## Mg2CuTeO6 (P1), neutral vacant magnesium site (6-fold site), 30-atom supercell
DFT-PBEsol results
largest atomic spin magnetic moment: 0.622 μ_B

## KFeCl3 (C2/m)
DFT (LDA) results
largest atomic spin magnetic moment: 3.222 μ_B
lab value: KFeCl3 (Pnma): ordered moment = 4.1 μB (for Fe, 4.2 K, neutron diffraction)

## CuSO4 (P-42c), (101) surface, 3.9 Å film
DFT-PBEsol results
largest atomic spin magnetic moment: 0.553 μ_B

## quadruple perovskite CaCu3Mn4O12 (Im-3)
WC results
largest atomic spin magnetic moment: 2.453 μ_B